r2SCAN+rVV10 gives C14H20Cl4N2O4U (P-1) a bulk modulus of 15 GPa.

DFT-r2SCAN predicts that Bi2NbHf6 (P-62m) has an optical reflectivity R at 450 nm of 51 %, an optical reflectivity R at 550 nm of 52 %, an optical reflectivity R at 633 nm of 57 % and an optical reflectivity R at 650 nm of 56 %.